DFT results

Task: estimate the DFT (PBEsol) result for a Heusler Co2MnGa(1 1 0) slab (6.0 Å thick).
Answer: net spin moment 1.14 μB per atom

Task: estimate the PBEsol+D3(BJ) result for H3OF (Pnma, orthorhombic).
Answer: calculated band-gap energy 6.77 eV

Q: What does hybrid DFT (HSE06) give for an ordered Hf0.5Ti0.5O2(0 0 1) slab (C2/m, monoclinic) (12.9 Å thick)?
A: The calculated min. direct gap is 4.958 eV.

Q: What does PBE+D3(BJ) give for a two-dimensional crystal of 2H-WSSe (1 monolayer) (remark: doubtful)?
A: The electron effective mass m* is 0.69 mₑ.